Q: What does phonons alone in r2SCAN, at 300 K give for Nb6AlTe (Pm-3)?
A: The mean free path of conduction electrons at 300 K with the r2SCAN meta-GGA is 1.1 nm.